Computed values

amorphous LaAlO3, reaction La-O + H2 → La-H + H-O of one molecule with one La-O bond, at one 2.79 Å bond picked for a low transition state, with the attacked La bonded to 6 O, and the leaving O to 4 La at angles of 87°, 127° and 130° to the bond, in the product; r2SCAN+rVV10 (remark: a learned potential made the glass; other bonds change too; the attacked bond doesn't fully break); Bader charge of the attacked La 2.11 e; Bader charge of the leaving O -1.37 e; Bader charge of the molecule's attacking H -0.69 e; Bader charge of the transferred H 0.57 e